* Ba2CuFO2 [R-3m]: PBEsol (remark: doubtful) electron effective mass 1.25 electron masses
* NaO9Rb2Ta3 [P-3m1]: SevenNet-0 (machine-learned potential) formation energy -2.62 eV per atom
* Mg2Nb2O7 [C2/m]: MACE-MPA-0 (machine-learned potential) lowest optical phonon at the zone centre (negative if imaginary) 44.41 cm⁻¹
* ordered GeS0.6Se1.2Te0.2 [P3m1]: rev-vdW-DF2 density of states within about 0.4 eV of the Fermi level 0.354 states/eV per atom